Ba2LuRuO6 (space group Fm-3m)
functional: r²SCAN
Vzz at the O nucleus: 5.73 ×10²¹ V/m²
O-site field-gradient asymmetry parameter: 0.03
abs(CQ) for O: 3.55 MHz
highest-frequency O NQR line: 1.06 MHz

Nb4Ni (space group Fmmm)
functional: r²SCAN
shear elastic modulus: 51.2 GPa
E-modulus: 140 GPa
Poisson coefficient: 0.37
density: 8.68 g/cm3
bulk modulus of elasticity: 182 GPa
universal anisotropic index: 0.18

Zr4InSn (space group P4/mcc)
functional: r²SCAN
abs(CQ) for In: 197 MHz
highest-frequency In NQR line: 32.9 MHz
Vzz at the Sn nucleus: 19.0 ×10²¹ V/m²
Sn-site field-gradient asymmetry parameter: 0.00

Sr2Pt3InGe4 (space group P-4m2)
functional: r²SCAN
average QTAIM atomic volume of Sr: 18.1 Å³
average QTAIM atomic volume of Pt: 25.3 Å³
average QTAIM atomic volume of In: 20.1 Å³
average QTAIM atomic volume of Ge: 18.4 Å³

Mo3Sb7 (space group Im-3m)
functional: r²SCAN
shortest Mo–Sb distance: 2.80 Å

C10H10FeN4O10 (space group P-1)
functional: r²SCAN+rVV10
formation energy per atom: -0.71 eV/atom

Mn3Si3O10 (space group C2/c)
functional: HSE06
maximum absolute local magnetic moment on Mn (atomic-sphere integration): 4.23 Bohr magnetons

Na2NiInF7 (space group Pnma)
functional: r²SCAN+U
formation energy per atom: -2.78 eV/atom

Ag8Te2S (space group C2/m)
functional: r²SCAN
Vzz at the Te nucleus: 20.0 ×10²¹ V/m²
Te-site field-gradient asymmetry parameter: 0.81
Vzz at the S nucleus: -5.32 ×10²¹ V/m²
S-site field-gradient asymmetry parameter: 0.80
abs(CQ) for S: 8.92 MHz
highest-frequency S NQR line: 4.92 MHz

SrNpIrO6 (space group P-31c)
functional: r²SCAN
volume: 15.0 Å³ per atom

tetradymite-type Hf2PTe2
functional: r²SCAN+rVV10
absorption cross section per unit volume of a small sphere in water from 400 to 700 nm: 9.5 μm²/μm³
absorption cross section per unit volume of a small sphere in water from 700 to 1350 nm: 10 μm²/μm³

Na5VCl8 (space group Cmmm)
functional: r²SCAN+U+rVV10 shifted to the HSE06 gap
zero-frequency electronic refractive index: 1.64
ε_inf: 2.68
refractive index n (λ = 589 nm): 1.66
birefringence in the long-wavelength limit: 0.048
birefringence at 589 nm: 0.060
V-number: 32

Y3Ru (space group Pnma)
functional: r²SCAN
optical reflectivity R at 450 nm: 54 %
optical reflectivity R at 550 nm: 53 %
optical reflectivity R at 633 nm: 52 %
optical reflectivity R at 650 nm: 52 %

BaNb2Xe5F22 (space group Fmmm)
functional: r²SCAN shifted to the HSE06 gap
na(589 nm): 1.52
n (E ∥ b, λ = 589 nm): 1.73
refractive index along the c axis at 589 nm: 1.61

TaCoNi4 (space group P6/mmm)
functional: r²SCAN
total magnetic moment per atom: 0.20 μ_B/atom

ordered Cs0.5Rb2.5Bi (space group P3m1)
functional: r²SCAN+rVV10 shifted to the HSE06 gap
no(589 nm): 2.19
refractive index along the c axis at 589 nm: 2.45